Calculated properties

HSE06 (partly with r2SCAN force constants) + T-matrix and Boltzmann transport gives H on N's site in β-Si3N4 in P63/m (2c (on the threefold axis) N site, charge -2, H relaxed off the site, like an interstitial beside a vacancy, no free-carrier scattering, 1e20 defects/cm³, averaged over directions) (remark: the same calculation in r2SCAN missed its lab check on dopants that give free carriers; the defect's scattering is probably a little low; this method makes the pure crystal's conductivity far too high; rough, as an atom is too loosely held to be harmonic) a κL at 200 K of 135 W/m·K, a κL at 400 K of 74.5 W/m·K and a κL at 600 K of 53.1 W/m·K. optB88-vdW//rev-vdW-DF2 predicts that the reaction SiH4* → SiH3* + H* on Ni-terminated δ-Ni2Si(100) (axes b < a < c) precovered with 1.9 (EtCp) per nm² (1.57 nm² cell) (remark: the same calculation in rev-vdW-DF2 missed its lab check on clean surfaces' barriers; any barrier to entering the layer is left out; the top lies below the separated reactants or products) has a transition-state level on the energy profile, with the gas-phase reactant as zero of -1.26 eV. r2SCAN+rVV10 predicts that a hydrogen interstitial in ordered AlSb0.75As0.25 in P-43m (an ordered alloy) has a hydrogen Bader net charge at a total defect charge of +1 of -0.41 e and a hydrogen Bader net charge at a total defect charge of -1 of -0.84 e. HSE06 gives a substitutional platinum impurity in diamond-cubic Ge in Fd-3m (at the measured lattice, charge +1, spin 1/2, about C3v symmetry, nucleus: Ge with 4 Ge at 2.44 to 2.46 Å, 4.05 Å from the atom with the most spin, mean of 3 alike) (remark: sensitive to the k-mesh; rough, as it's sensitive to the k-mesh; the isotropic part lacks core polarization) an a_iso(⁷³Ge) of -19.8 MHz and a ⁷³Ge dipolar hyperfine constant T (A∥ = a_iso + 2T) of -1.98 MHz. rev-vdW-DF2 gives diffusion of carbon in bulk rhodium (remark: the same calculation in r2SCAN missed its lab check) an energy barrier for interstitial C migration of 1.65 eV. ωB97M-V/SMD//B3LYP-D4 gives the third transition state in the aqueous cleavage of the Si-H bond of Si(CH3)3-H (a cluster model of hydrogen-rich SiC or SiCO) by F⁻ (3 further explicit waters, etchant at 1 mol/L, associative path; at this point: H transfer) a central Si atomic charge (IAO) of 1.65 e and an IAO charge q(H) of the leaving atom of -0.48 e. r2SCAN+rVV10 on rev-vdW-DF2 geometries gives an ordered monolayer of the aminosilane C12H29NSi (O-H* + R-SiMe2(NMe2) → O-SiMe2R* + HNMe2, R = octyl) on Si(111), with one OH on each top Si atom (2.23 molecules per nm², 2 per cell) (remark: this kind of calculation missed its lab check; such changes were mostly too negative) a work function change upon coating (vacuum level shift, no band bending) of -0.06 eV. LAK on r2SCAN geometries predicts that an O atom (bonded to 1 Ga and 2 Zn; 3.50 Å from the defect) at an O vacancy with one H 2.2 Å away (charge -1; as H on metal; the missing O was bonded to 1 Ga and 3 Zn; the metals nearest to the vacant site are Zn at 1.5 Å, Zn at 1.9 Å, Zn at 2.1 Å, Ga at 2.3 Å and Ga at 3.4 Å) in amorphous ternary oxide containing gallium and zinc in a mole ratio of 1 to 1 (remark: such values missed their lab check; a learned potential made the glass; the structure isn't a minimum in HSE06; metals trap two of the electrons) has a ¹⁷O C_Q of 3.94 MHz. r2SCAN+rVV10 predicts that rock salt AlN with Li on 8.33% of the cation sites and V on 8.33% of the cation sites (stress-free, one quasi-random Al40Li4V4N48 cell) (remark: not checked against measurements) has an a-axis lattice constant of 4.051 angstrom. TASK on r2SCAN+rVV10 geometries gives a shorted capacitor of wurtzite Al0.67Sc0.33N (0001) between Mo(110) electrodes (8 cation planes thick, ordered alloy with zigzag chains of the rarer cation, bcc Mo strained to fit the film, single domain, with 1/3 O added for each outermost cation at its top interface, at the top electrode) (remark: the same calculation in r2SCAN+rVV10 missed its lab check; an interface reacted; includes any change in the interface's bonding) a change in the interfacial barrier EC − EF on ferroelectric switching (P away from minus toward the electrode) of 0.20 eV. r2SCAN on HSE06 geometries predicts that the oxygen-niobium pair (O_i–Nb_Zr) in monoclinic ZrO2 (charge 0, spin 1/2, about C1 symmetry, nucleus: Zr with 7 O at 2.06 to 2.30 Å, 3.13 Å from the atom with the most spin) (remark: this charge is never the stable one; the isotropic part lacks core polarization; in a test radical the isotropic part was over 25% off the all-electron value) has an axial hyperfine parameter b of ⁹¹Zr (defined by A∥ = a + 2b) of 0.23 MHz. HSE06 ΔSCF on r2SCAN+rVV10 geometries predicts that a C atom (in a molecule with no bond to the surface; bonded to 3 H and C) of intact adsorbed BuNH2 on α-cristobalite SiO2(101) with 2.4 OSiMe3 and 2.4 OH per nm² (coverage 0.61 per nm²) (remark: its lab check passed, but had no case like this; one of several forms of this termination) has a C 1s binding energy (referenced to the vacuum level of the adsorbate-free surface, calibrated to one measured line) of 290.08 eV. HSE06 predicts that Ir on Ti's site in tetragonal SrTiO3 in I4/mcm (charge +2, spin 3/2, about C1 symmetry, nucleus: O with 1 Ir at 1.89 Å, 1 Ti at 2.12 Å and 2 Sr at 2.67 to 2.77 Å, 1.89 Å from the atom with the most spin, mean of 2 alike) (remark: some of the distortion may be the host's own) has a Fermi contact hyperfine coupling a_iso of ¹⁷O of -5.51 MHz, an anisotropic part b of the ¹⁷O hyperfine interaction (A∥ = a_iso + 2b) of 6.40 MHz, a CQ(¹⁷O) of -5.24 MHz, an EFG asymmetry parameter η of 0.02, a site spin magnetisation (Voronoi-cell integration) of 0.223 electrons and a site-projected net spin of s character (PAW sphere) of 0.003 electrons. DD-PBE0 on HSE06 geometries gives chromium incorporated on the boron sublattice in cubic BN (charge -2, spin 5/2, about Td symmetry, nucleus: Cr with 4 N at 1.88 Å, part of the defect and with the most spin) a site spin magnetisation (Voronoi-cell integration) of 3.648 electrons. HSE06 gives the lithium-strontium pair (Li_i–Sr_Hf) in monoclinic HfO2 (net spin 1 μB at charge +2 and 0 μB at charge +1) a mass-weighted atomic displacement between the relaxed +2 and +1 charge states of 3.34 amu^½ Å and a largest atom displacement on changing charge state, +2/+1 of 0.30 angstrom. r2SCAN+rVV10 gives the reaction Hf(NH3)2* + 4 F* → Hf vacancy + HfF4(NH3)2(g) at a top Hf atom (originally bonded to 6 F; already out on the surface, 6.3 Å from its lattice site) on fluorinated (-111)-oriented slab of monoclinic HfO2 with 18.3 × 10¹⁴ fluorine atoms per cm² (in a rebuilt form of the surface, 1.31 nm² cell) (remark: not checked against measurements; the surface has many rebuilt forms, and lower ones may exist; the surface is metastable, as it has a lower form) an etch product desorption energy of 3.74 eV. r2SCAN+rVV10//rev-vdW-DF2 gives the MoSi2(110) surface step SiH3Br(a) → SiH2Br(a) + H(a) (tetragonal phase, Mo/Si-terminated) (remark: the same calculation in rev-vdW-DF2 missed its lab check; it probably has a faster way to split; the saddle is mainly another motion than the bond's breaking; further bonds break past the saddle) an activation energy (Ea) relative to the adsorbed reactant state of 0.59 eV and a transition-state level on the energy profile, with the gas-phase reactant as zero of -1.22 eV. optB88-vdW//rev-vdW-DF2 predicts that the reaction Cu(dmap)2* → Cu(CH3N(CH3)CH2C(CH3)O)(dmap)* + H* on Al-terminated θ-CuAl2(001) precovered with 2.7 CH3CH(CH2)CH3 per nm² (1.83 nm² cell, dmap: 1-dimethylamino-2-propoxide) (remark: the same calculation in rev-vdW-DF2 missed its lab check on clean surfaces' barriers; the surface itself rearranges; the search may have missed a lower arrangement of the layer; any barrier to entering the layer is left out) has a transition-state level on the energy profile, with the gas-phase reactant as zero of -3.23 eV. r²SCAN gives an O atom (bonded to 1 In and 3 Zn; 2.81 Å from the defect) at interstitial H (charge +1; as a hydroxyl; nearest metals Zn at 2.3 Å, Zn at 2.4 Å, In at 2.5 Å, Zn at 2.5 Å and Zn at 2.6 Å) in amorphous ternary oxide containing indium and zinc in a mole ratio of 1 to 2 (remark: such values missed their lab check; a learned potential made the glass) a ¹⁷O C_Q of -1.46 MHz and an EFG asymmetry parameter η of 0.56. RPBE//rev-vdW-DF2 gives the reaction HfCpCl* → Hf(Cp)* + Cl* on Hf/N-terminated HfN(100) (remark: this method puts whole depositions too far uphill) a reaction energy for separately adsorbed reactants and products of 0.20 eV. HSE06 predicts that Si-Ce co-doped m-Hf0.5Zr0.5O2 (P21/c), 3.12 cat% Si and 3.12 cat% Ce (stress-free, one quasi-random Hf15Zr15SiCeO64 cell) has a one third of the trace of the static dielectric tensor at fixed strain of 18.2, a lowest principal static dielectric constant at constant strain of 15.5, an intermediate principal static κ at fixed strain of 18.5 and a largest principal static εr at constant strain of 20.5. binary-encounter-Bethe (BEB) theory on G0W0 levels//ωB97X-D3(BJ) gives gaseous P(SiMe3)Cl2 (name: dichloro(trimethylsilyl)phosphine) (remark: this method missed its lab check) a maximum total electron-impact ionization cross section of 23.7 Å². rev-vdW-DF2 gives the formation of Al(CH3CH(CH2)CH3)* and F* from Al(CH3CH(CH2)CH3)F* on the Al-terminated (10-11) facet of Ni2Al3 (remark: this method puts whole depositions too far uphill) a reaction energy for separately adsorbed reactants and products of -0.30 eV. r2SCAN+rVV10 gives a Cl atom (bonded to Si, and to Zn of the surface) of intact adsorbed SiH2Cl2 on hydroxylated wz-ZnO(0001) (5.6 μ-OH nm⁻²) (coverage 0.92 per nm²) (remark: the slab has an unscreened polarization field; at best metastable, as a reacted form is lower; a bond of the surface opens) a Cl–Si bond length of 2.19 angstrom, a d(Cl–Zn_surf) of 2.46 angstrom and a height z (z = 0 at the top heavy atom of the adsorbate-free surface) of 1.0 angstrom. optB88-vdW on rev-vdW-DF2 geometries gives an ordered monolayer of the sulfonic acid C18H38O3S (R-SO3H → RSO3* + ½ H2, R = octadecyl) on bare RuAl(110) (3.99 molecules per nm², 1 per cell) (remark: this kind of calculation missed its lab check; r2SCAN+rVV10's magnetism here may be an artefact; such changes were mostly too negative; noisy by about 0.05 eV) a work function change upon coating of 0.24 eV. PBEsol ΔSCF on r2SCAN+rVV10 geometries predicts that a C atom (bonded to 3 H and Al; C-Al 1.95 Å) of intact adsorbed AlMe2Cl on AlN (10-10) face with all top aluminum sites singly occupied by NH2 and all top nitrogen sites singly occupied by hydrogen (coverage 1.08 per nm²) (remark: its lab check passed, but had no case like this) has a C 1s binding energy (referenced to the vacuum level of the adsorbate-free surface, calibrated to one measured line) of 287.47 eV. ωB97M-V/SMD//B3LYP-D4 gives the second transition state in the aqueous cleavage of the Al-N bond of AlCl2(H2O)-NHAl(OH)2(H2O) (a cluster model of AlN) by HCl (3 further explicit waters, etchant at 1 mol/L, its parts already together, a path on which the metal first binds the new group; at this point: Al-N breaks) an Al(central)–N(leaving) Wiberg index of 0.10, a central Al atomic charge (IAO) of 1.07 e and an IAO charge q(N) of the leaving atom of -1.07 e. r²SCAN predicts that the fluorine-yttrium pair (F_i–Y_Ca) in fluorite CaF2 (charge 0) (remark: such values missed their lab check, which had only other elements) has an initial-state F 1s core-level shift ΔEB with respect to the perfect crystal for the atom at 1.2 Å from the defect centre of -1.18 eV, an initial-state F 1s core-level binding-energy shift relative to the perfect crystal, averaged over 4 atoms 2.0 Å from the defect center of 0.41 eV, an initial-state Ca 2p core-level binding-energy shift relative to the perfect crystal, averaged over 2 atoms 3.0 Å from the defect center of 0.19 eV, an initial-state F 1s core-level binding-energy shift relative to the perfect crystal, averaged over 3 atoms 3.2 Å from the defect center of 0.27 eV, an initial-state F 1s core-level shift ΔEB with respect to the perfect crystal for the atom at 3.3 Å from the defect centre of 0.27 eV and an initial-state F 1s core-level binding-energy shift relative to the perfect crystal, averaged over 4 atoms 3.4 Å from the defect center of -0.07 eV. r2SCAN ΔSCF on r2SCAN+rVV10 geometries predicts that an F atom (bonded to 3 In of the surface) of reacted MoF6 (split into F5MoO (with O from the slab, on In) and F (on In)) on bixbyite (Ia-3) In2O3 with a hydroxylated (111) face carrying bridging OH at an areal density of 3.4 nm⁻² (coverage 0.56 per nm²) (remark: not checked against measurements; other products may be lower) has a ΔBE(F 1s) vs. F bonded to Mo in MoF6(g) of -3.93 eV, a F 1s CLS in the initial-state approximation, relative to F bonded to Mo in isolated MoF6 molecules of -2.64 eV and a F 1s core-level shift minus its initial-state part, relative to F bonded to Mo in gas-phase MoF6 of -1.29 eV. LAK on r2SCAN geometries predicts that an O atom (neighbours In at 2.13 Å (which has 6 O), In at 2.24 Å (5 O), In at 2.25 Å (5 O), In at 2.31 Å (5 O); 2.89 Å from the defect) at an O vacancy holding two H (charge 0; as two H on metals; the missing O was bonded to 3 In; nearest metals In at 2.0 Å, In at 2.1 Å, In at 2.2 Å, In at 3.3 Å and Zn at 3.3 Å) in amorphous ternary oxide containing indium and zinc in a mole ratio of 5 to 1 (remark: such values missed their lab check; a learned potential made the glass) has a ¹⁷O C_Q of -2.52 MHz and an EFG asymmetry parameter η of 0.46. r²SCAN gives the vacancy-indium pair (v_Be–In_Be) in alpha-BeO (in the lowest form on its migration path) (remark: a rival form or path lies close; not checked against measurements) a minimum principal component of the elastic dipole tensor, charge state -1, Fermi level at the valence band maximum (positive for expansion) of 11.6 eV, a middle of the three eigenvalues of the elastic dipole P, charge state q = -1, Fermi level pinned at the VBM, P > 0 for expansion of 21.9 eV and a highest principal component of the elastic dipole tensor, P_max (charge state -1, Fermi level at the valence band maximum, positive for expansion of the host) of 32.5 eV. HISS gives a carbon vacancy defect adjacent to vanadium incorporated on the silicon sublattice in 4H-SiC (on the hexagonal site of C and the hexagonal site of Si, net spin 1 μB at charge 0 and 0 μB at charge -1) (remark: the spin is unsure; this method missed its lab check) a (0/−) CTL above the VBM of 2.10 eV and a (0/−) CTL below the CBM of 1.58 eV.